{"formula": "YPb2TaO6", "sg": "Amm2", "xc": "PBE", "formation energy from the elements [eV/atom]": -2.3}
{"formula": "Cd1 Ge1 Se3", "sg": "R3m", "case": "two-dimensional (2D) nanosheet, 1-layer slab", "xc": "r2SCAN", "remark": "doubtful: it includes the strain energy of another functional's geometry", "formation energy from the elements [eV/atom]": -0.2}